formula; space group; functional; remark; result
K2CaI2Br2; No. 8; r²SCAN+D4; doubtful; hole conductivity effective mass (directional harmonic mean) 1.643 m_0
K2MgCdSb2; No. 115; r²SCAN; without LO-TO splitting; highest phonon wavenumber at q = 0 (without LO–TO splitting) 237 1/cm
Zr2CSi; Pmn21; HSE; doubtful: it includes the strain energy of another functional's geometry; formation energy per atom -0.5 eV atom⁻¹
Y4Sc2WO12; P1; PET-MAD-S 1.6 (machine-learned potential); -; "polycrystalline shear modulus in the Voigt-Reuss-Hill approximation 69.86 GPa; Hill-averaged Young's modulus 181.5 GPa; highest zone-center phonon frequency of the computed cell 806.5 1/cm; mixing energy relative to Sc6WO12 and Y6WO12 in the R-3 structure 8.970 meV per atom; Poisson's ratio (Voigt–Reuss–Hill average) 0.299; aggregate compressional wave velocity V_P 6.593 km s⁻¹"